First-principles data

crystal & symmetry & system & method & result \\
\hline
Fe3 Ni2 (010) surface & Fmmm, #69 & slab thickness = 7.6 Å & DFT-PBE & mean distance to the nearest neighbour 2.431 Å; distance between the film's outermost nuclei 5.771 Å; shortest distance between two atoms 2.401 Å \\
Al2 As1 P1 & P3m1, #156 & V$_{As}^{×}$ (site 3 of 3), pure-element reservoirs, 48-atom supercell & DFT-PBEsol & formation energy 3.66 eV \\
NbW2MoSe8 & Pmm2 & neutral Se vacancy (next to 2 Nb and 1 W), 24-atom cell & GFN1-xTB (tight binding) & density of states within about 0.4 eV of the Fermi level 0.253 states/eV per atom \\
S2 Se2 Sn1 Ti1 & P3m1, #156 & Sb$_{Ti}$, 1 of 4 replaced & PBE+D3(BJ) & substitution energy 2.97 eV \\